Calculated properties

A neutral Cd vacancy (site 3 of 3) in MgCd5Te6 (space group R3) (24-atom cell, from the pure elements) was studied in HSE06 (remark: doubtful: it includes the strain energy of another functional's geometry), where its formation energy equals 3.65 eV.
The (11-20) surface of Mg2YPd4Al (space group R-3m) (11.3 Å film) was studied in vdW-DF2, where its density of states within about 0.2 eV of the Fermi level equals 0.466 states/eV per atom.